Calculated properties

Calculations on AcLaS4 (Cm) with HISS+SOC yield a calculated minimum direct band gap of 4.018 eV.